With PBEsol, we obtain for BaNbP2O8 in C2/m (remark: doubtful: the average over energy may be far from the value at the Fermi level itself, and can even change the other way) a density of electronic states g(E) within roughly 0.4 eV on either side of the Fermi level of 0.515 states/eV per atom.

With SG4, we obtain for a neutral missing Cu atom (next to 12 Cu, 1 La and 1 Ni) in Cu11NiLa in P-1, #2 (supercell of 26 atoms) a density of electronic states g(E) within roughly 0.4 eV on either side of the Fermi level of 0.393 states/eV per atom.

Calculations on the (010) surface of Ti6CoCu5 in Cmm2 (19.4 Å film) with LDA (remark: doubtful: it includes the strain energy of another functional's geometry) yield a surface energy γ of 1.94 J/m^2.

Calculations on the (111) surface of Ni2Si in Fm-3m, #225 (9.1 Å slab) with PBEsol yield a density of electronic states g(E) within roughly 0.2 eV on either side of the Fermi level of 0.520 states/eV per atom.

Calculations on the (010) surface of TiNb5C6 in C2/m, #12 (4.7 Å slab) with PBEsol yield a density of electronic states g(E) within roughly 0.2 eV on either side of the Fermi level of 0.678 states/eV per atom.

Calculations on Ta substituting for Y (12-fold site) in Y3RuI3 in P21/m (1 in 12) with PBEsol (remark: doubtful: the moment doesn't fit the electron count, so bands are partly filled on this k-mesh) yield a net spin magnetisation per cell of 0.654 μB and a maximum local spin moment of 0.382 μB.

Calculations on Pb at the In position (site 1 of 4) in ordered In0.5Ga0.5Se0.875Te0.125 in Pm, #6 (site fraction 1/8) with r²SCAN+D3(BJ) yield a unit cell dimension a of 6.852 angstrom, a b-axis lattice constant of 3.943 angstrom, a unit-cell edge length c of 16.68 angstrom, an average of the 4 shortest interatomic distances from the doping site of 2.809 angstrom and an atomic volume change ΔΩ/Ω0 of 1.158 %.

With MVS, we obtain for the (100) surface of Sn2Ag4Au3 in C2/m, #12 (8.9 Å slab) a vacuum work function of 4.51 eV.

Calculations on Al substituting for Pb (site 1 of 2) in Pb2HfSnO6 in R3 (1 in 6) with PBEsol yield a net spin magnetisation per cell of 1 μB and a maximum local spin moment of 0.292 μB.

Calculations on Si at the As position in AlB2PAs2 in Imm2, #44 (site fraction 1/18) with MACE-MPA-0 (machine-learned potential) yield an energy of substitution of 0.46 eV.

With HSE06, we obtain for Ti at the Sc position in AlScLu2O6 in C2/m, #12 (site fraction 1/4) a computed widest DOS gap near the Fermi level EF of 2.905 eV, a computed gap between the highest occupied and lowest unoccupied levels of 2.683 eV, a net spin magnetisation per cell of 1 μB and a maximum local spin moment of 0.741 μB.

Calculations on the (110) surface of Rh3Co7 in Amm2 (3.9 Å film) with HSE06 yield a computed band gap Eg of 0.00 eV.

With r2SCAN, we obtain for ordered Sr0.75Ca0.25Al2 in P3m1, #156 a unit cell dimension a of 5.819 angstrom and a unit-cell edge length c of 9.414 angstrom.

Calculations on Zn at the Hg position in ordered Cd0.25Hg0.75Se0.75Te0.25 in R3m, #160 (site fraction 1/12) with optB88-vdW (remark: doubtful: it includes the strain energy of another functional's geometry) yield an energy of substitution of -0.99 eV.

With HSE06, we obtain for Au2RhBa5 in Pbam, #55 a computed band gap Eg of 0.00 eV.

With r2SCAN, we obtain for Ga at the Si position in Pt4Ca3Si2 in C2/m, #12 (site fraction 1/6) a density of electronic states g(E) within roughly 0.4 eV on either side of the Fermi level of 0.452 states/eV per atom.